DFT results

1. hydroxylated (101) surface of α-cristobalite SiO2, 4.9 OH nm⁻², all single silanols, reaction O-Si(OEt)3* + H2O → O-Si(OH)(OEt)2* + EtOH (co-reactant's ligand exchange; following O-H* + Si(OEt)4 → O-Si(OEt)3* + EtOH; the grafted Si is bonded to one O of the surface), 1.63 nm² slab cell: transition-state theory on rev-vdW-DF2//r²SCAN+rVV10 (remark: r2SCAN+rVV10 missed its lab check on barriers; a higher saddle may lie on the way) log10(k/s⁻¹) from the adsorbed state at 300 °C 1.4, log10(k/s⁻¹) from the adsorbed state at 400 °C 2.8
2. β-Si3N4(0001) with 6.0 NH2 and 6.0 NH per nm², reaction N-SiH(NH2)(NMe2)* + NH3 → N-SiH(NH2)2* + HNMe2 (co-reactant's ligand exchange; following N-H* + SiH(NMe2)3 → N-SiH(NMe2)2* + HNMe2 and then N-SiH(NMe2)2* + NH3 → N-SiH(NH2)(NMe2)* + HNMe2; the grafted Si is bonded to one NH of the surface), 1.50 nm² cell: transition-state theory on HSE06-D3(BJ)//r²SCAN+rVV10 (remark: r2SCAN+rVV10 missed its lab check on barriers) log10(k/s⁻¹) from the adsorbed state at 300 °C -1.2, log10(k/s⁻¹) from the adsorbed state at 400 °C 0.6
3. silicon (110) passivated with hydrogen except at the sites involved, reaction SnH3* + H* → SnH2* + H2(g) (elimination from an adsorbed fragment; the group's H leaves with the other site's H) at two bonded surface atoms (Ge-SnH3 and Ge-H), periodic cell with a 1.25 nm² cross section: transition-state theory on HSE06-D3(BJ)//r²SCAN+rVV10 (remark: not checked against measurements) log₁₀[k(400 °C)/s⁻¹] for the barrier-crossing step 1.5, log₁₀[k(600 °C)/s⁻¹] for the barrier-crossing step 4.2, log₁₀[k(800 °C)/s⁻¹] for the barrier-crossing step 5.9, log₁₀[k(1000 °C)/s⁻¹] for the barrier-crossing step 7.0
4. otherwise hydrogen-covered (11-20) face of 4H-SiC, reaction F* + H* → HF(g) (recombinative desorption) at two bonded surface atoms (Si-F and C-H), periodic cell with a 1.07 nm² cross section: transition-state theory on r²SCAN+rVV10 (remark: this method missed its lab check on barriers; the products lie above the transition state) log₁₀[k(1100 °C)/s⁻¹] for the barrier-crossing step -0.4, log₁₀[k(1350 °C)/s⁻¹] for the barrier-crossing step 1.8, log₁₀[k(1600 °C)/s⁻¹] for the barrier-crossing step 3.5